SrPb3Zr2S4Te4 (No. 38) | PBEsol | atomic volume 28 A^3/atom
tetragonal SrHfO3 (No. 140) | r2SCAN | atomic volume 14 A^3/atom